{"compound": "BaScP", "space_group": "P4/nmm", "method": "r²SCAN+rVV10", "ε′(633 nm)": 4.8, "Im(ε) at 633 nm": 4.3}
{"compound": "Zr2NiPt", "space_group": "P21/m", "method": "r2SCAN meta-GGA", "ε′(633 nm)": 0.42, "Im(ε) at 633 nm": 19}
{"compound": "Sr2RhGa7", "space_group": "P-4m2", "method": "r2SCAN meta-GGA", "ε′(633 nm)": -0.10, "Im(ε) at 633 nm": 27}
{"compound": "Zr6PtSe2", "space_group": "P-62m", "method": "r2SCAN meta-GGA", "ε′(633 nm)": -0.89, "Im(ε) at 633 nm": 25}
{"compound": "RuAu5Zn6", "space_group": "Cmmm", "method": "r2SCAN meta-GGA", "ε′(633 nm)": -8.5, "Im(ε) at 633 nm": 15}
{"compound": "ScHfRh4Si2", "space_group": "Amm2", "method": "r2SCAN meta-GGA", "ε′(633 nm)": 10, "Im(ε) at 633 nm": 20}
{"compound": "Sc2RhSn6", "space_group": "Cmmm", "method": "r2SCAN meta-GGA", "ε′(633 nm)": -2.0, "Im(ε) at 633 nm": 24}
{"compound": "CoS", "space_group": "P4/nmm", "method": "r²SCAN+rVV10", "ε′(633 nm)": 5.5, "Im(ε) at 633 nm": 16}
{"compound": "LaRuIn", "space_group": "Pnma", "method": "r2SCAN meta-GGA", "ε′(633 nm)": 1.5, "Im(ε) at 633 nm": 23}
{"compound": "Mo2CrSi", "space_group": "P42/mmc", "method": "r2SCAN meta-GGA", "ε′(633 nm)": 6.2, "Im(ε) at 633 nm": 33}
{"compound": "Y2Ru2Ge", "space_group": "C2/c", "method": "r2SCAN meta-GGA", "ε′(633 nm)": 4.0, "Im(ε) at 633 nm": 25}
{"compound": "ErRh3Si2", "space_group": "Imma", "method": "r2SCAN meta-GGA", "ε′(633 nm)": 3.9, "Im(ε) at 633 nm": 21}
{"compound": "Sr3InGaSn2", "space_group": "Imm2", "method": "r2SCAN meta-GGA", "ε′(633 nm)": 12, "Im(ε) at 633 nm": 16}
{"compound": "La2ScPt3Ga4", "space_group": "P-4m2", "method": "r2SCAN meta-GGA", "ε′(633 nm)": -5.5, "Im(ε) at 633 nm": 19}
{"compound": "Sc2IrPt", "space_group": "P4/mmm", "method": "r2SCAN meta-GGA", "ε′(633 nm)": -7.2, "Im(ε) at 633 nm": 10}
{"compound": "Ca2MgAg3Ga4", "space_group": "P-4m2", "method": "r2SCAN meta-GGA", "ε′(633 nm)": -15, "Im(ε) at 633 nm": 7.3}
{"compound": "Cu2ZrTe2Se", "space_group": "C2/m", "method": "r2SCAN meta-GGA", "ε′(633 nm)": 12, "Im(ε) at 633 nm": 7.9}
{"compound": "SrCaCuGeSi2", "space_group": "Fmmm", "method": "r2SCAN meta-GGA", "ε′(633 nm)": 13, "Im(ε) at 633 nm": 12}
{"compound": "Y2AuAl", "space_group": "Amm2", "method": "r2SCAN meta-GGA", "ε′(633 nm)": -5.7, "Im(ε) at 633 nm": 14}
{"compound": "AcH2", "space_group": "Fm-3m", "method": "r2SCAN meta-GGA", "ε′(633 nm)": 8.9, "Im(ε) at 633 nm": 1.4}
{"compound": "CuTaNbS4", "space_group": "P3m1", "method": "r²SCAN+rVV10", "ε′(633 nm)": 14, "Im(ε) at 633 nm": 6.5}
{"compound": "Y4AsPTe2", "space_group": "P2/m", "method": "r²SCAN+rVV10", "ε′(633 nm)": 5.6, "Im(ε) at 633 nm": 4.7}
{"compound": "LaAuGa", "space_group": "Imm2", "method": "r2SCAN meta-GGA", "ε′(633 nm)": 1.3, "Im(ε) at 633 nm": 21}
{"compound": "Ca2ScGaO", "space_group": "P4/mmm", "method": "r2SCAN meta-GGA", "ε′(633 nm)": 0.65, "Im(ε) at 633 nm": 21}
{"compound": "PdPt2Zn4", "space_group": "I4/mmm", "method": "r2SCAN meta-GGA", "ε′(633 nm)": -5.7, "Im(ε) at 633 nm": 11}
{"compound": "CaTiTaIr2", "space_group": "I-4m2", "method": "r2SCAN meta-GGA", "ε′(633 nm)": 4.1, "Im(ε) at 633 nm": 13}
{"compound": "Ni3Pt", "space_group": "P4/mmm", "method": "r2SCAN meta-GGA", "ε′(633 nm)": -17, "Im(ε) at 633 nm": 21}
{"compound": "Nb3V3Ir2", "space_group": "Pmm2", "method": "r2SCAN meta-GGA", "ε′(633 nm)": -5.5, "Im(ε) at 633 nm": 40}
{"compound": "MgCuAu2", "space_group": "P4/mmm", "method": "r2SCAN meta-GGA", "ε′(633 nm)": -11, "Im(ε) at 633 nm": 7.6}
{"compound": "Ag3S2", "space_group": "Fdd2", "method": "r2SCAN meta-GGA", "ε′(633 nm)": 1.8, "Im(ε) at 633 nm": 5.1}
{"compound": "BaPdAuGa2", "space_group": "P4/nmm", "method": "r2SCAN meta-GGA", "ε′(633 nm)": -14, "Im(ε) at 633 nm": 15}
{"compound": "VIrAl2", "space_group": "Fm-3m", "method": "r2SCAN meta-GGA", "ε′(633 nm)": 4.4, "Im(ε) at 633 nm": 6.3}